Calculated properties

triclinic Cd4Hg2S3Te3 (space group P1), neutral tellurium antisite on the cadmium site (TeCd) (site 2 of 4), supercell of 24 atoms by TPSS → cell spin magnetic moment 0.000 μB, maximum atom-resolved spin moment 0.000 μB
monoclinic Cu2CdSiS2Se2 (space group C2), gallium on the cadmium site (GaCd), on 1 of 4 sublattice sites by r2SCAN+D3(BJ)-ATM (remark: doubtful) → cell spin magnetic moment 0.111 μB, maximum atom-resolved spin moment 0.026 μB
Ba2Se3S (space group P1), P substituting for Se (site 2 of 3), 1 in 18 by r2SCAN+D4 → cell spin magnetic moment 1 μB, maximum atom-resolved spin moment 0.297 μB
monoclinic BaV3O8 (space group P21/m), strontium on the barium site (Sr_Ba), on 1 of 4 sublattice sites by PBEsol → cell spin magnetic moment 4 μB, maximum atom-resolved spin moment 0.575 μB
tetragonal KGaPo2 (space group I4/mcm), lead on the gallium site (PbGa), on 1 of 8 sublattice sites by LDA (remark: doubtful) → cell spin magnetic moment 0.333 μB, maximum atom-resolved spin moment 0.050 μB
rhombohedral In4Al3PAs6 (space group R3m), mercury on the indium site (HgIn) (site 1 of 4), on 1 of 12 sublattice sites by LDA (remark: doubtful) → cell spin magnetic moment 0.052 μB, maximum atom-resolved spin moment 0.006 μB
hexagonal K6MnTe4 (space group P63mc), gallium on the manganese site (GaMn), on 1 of 4 sublattice sites by PBEsol (remark: doubtful: the moment doesn't fit the electron count, so bands are partly filled on this k-mesh) → cell spin magnetic moment 14.5 μB, maximum atom-resolved spin moment 4.278 μB
defect antifluorite Li6CoO4, manganese on the lithium site (MnLi) (site 2 of 2), 4.17% Mn doping by PBEsol+SOC → cell spin magnetic moment 15.99 μB, maximum atom-resolved spin moment 3.828 μB, magnitude of the largest atomic orbital magnetic moment 0.188 μB
monoclinic Cs4CdZnPb2 (space group C2/m), silver on the cadmium site (AgCd), on 1 of 4 sublattice sites by BEEF-vdW (remark: doubtful: the moment doesn't fit the electron count, so bands are partly filled on this k-mesh) → cell spin magnetic moment 0.776 μB, maximum atom-resolved spin moment 0.082 μB
orthorhombic strontium stannate (space group Pnma), silver on the strontium site (AgSr), on 1 of 8 sublattice sites by r2SCAN → cell spin magnetic moment 1 μB, maximum atom-resolved spin moment 0.368 μB
monoclinic NiC2O4 (nickel oxalate) (space group P21/c), neutral nickel monovacancy (VNi), supercell of 28 atoms by LDA (remark: not the ground state) → cell spin magnetic moment 3.948 μB, maximum atom-resolved spin moment 1.143 μB
monoclinic CuAsO4 (space group C2/c), nitrogen on the oxygen site (NO) (site 2 of 2), 12.5% N doping by PBEsol → cell spin magnetic moment 1 μB, maximum atom-resolved spin moment 0.626 μB
trigonal NaHgBiF6 (space group P3), neutral fluorine monovacancy (VF) (next to 2 Bi, 8 F, 1 Hg and 1 Na), supercell of 27 atoms by PBEsol → cell spin magnetic moment 1 μB, maximum atom-resolved spin moment 0.307 μB
wurtzite ZnS (space group P63mc), Bi substituting for Zn, 1 in 18 by PBEsol (remark: doubtful: the moment doesn't fit the electron count, so bands are partly filled on this k-mesh) → cell spin magnetic moment 0.750 μB, maximum atom-resolved spin moment 0.170 μB
alpha-V2O5 (space group Pmmn), Ir substituting for V, 1 in 8 by r2SCAN → cell spin magnetic moment 2 μB, maximum atom-resolved spin moment 0.773 μB
Rb3ErP2O8 (space group P-3m1), Cs substituting for Rb (12-fold site), 16.7% Cs by r2SCAN → cell spin magnetic moment 6 μB, maximum atom-resolved spin moment 2.922 μB